Within r2SCAN, Mg4InSn in P4/mmm is found to have a free-carrier plasma energy without interband screening of 4.17 eV, a lowest bare plasma energy over all polarisations of 3.68 eV, a lowest plasmon energy ħω_pl of 1.39 eV, a transparency bandwidth above the plasmon resonance of 0.00 eV, a total solar absorptance of an opaque surface of 48 % and a visible transmittance T_vis at a film thickness of 10 nm of 15 %.
C16H13ClINO in P-1, no. 2 was studied in r²SCAN+rVV10, where its mean Bader atomic volume of carbon equals 10.6 Å³, its mean Bader atomic volume of hydrogen equals 6.5 Å³, its mean Bader atomic volume of oxygen equals 18.7 Å³, its mean Bader atomic volume of nitrogen equals 10.7 Å³, its mean Bader atomic volume of iodine equals 45.2 Å³ and its mean Bader atomic volume of chlorine equals 29.3 Å³.
Within r2SCAN, CrBe2 in P63/mmc is found to have a mean Bader atomic volume of chromium of 12.8 Å³ and a mean Bader atomic volume of beryllium of 4.4 Å³.
Within r²SCAN+rVV10, AgSnSe in P21/c is found to have an interband contribution to ε_2 at 3 eV of 18 and an interband contribution to ε_2 at 5 eV of 6.6.
Within r²SCAN+rVV10 shifted to the HSE06 gap, K2RaBr6 in P-1, no. 2 is found to have a zero-frequency electronic refractive index of 2.01, an optical permittivity ε_opt of 4.02, an index of refraction at 589 nm of 2.21, a Δn(λ → ∞) of 0.785, a refractive-index anisotropy at 589 nm of 1.189 and a photon energy at which the direct absorption coefficient reaches 1 μm⁻¹ of 3.05 eV.
Y8ZnIn3 in P63mc, no. 186 was studied in r2SCAN, where its local magnetic moment on In equals -0.04 μB.
LaCu5Ga7 in Imm2 was studied in r2SCAN, where its CIE L* equals 87, its CIELAB a* equals -2, its CIE 1976 b* coordinate equals 4 and its chroma C* equals 4.
Cs3Rb4AgF8 in C2/m, no. 12 was studied in r²SCAN shifted to the HSE06 gap, where its zero-frequency electronic refractive index equals 1.50, its optical permittivity ε_opt equals 2.25, its index of refraction at 589 nm equals 1.51, its Δn(λ → ∞) equals 0.002, its refractive-index anisotropy at 589 nm equals 0.002 and its Abbe number equals 73.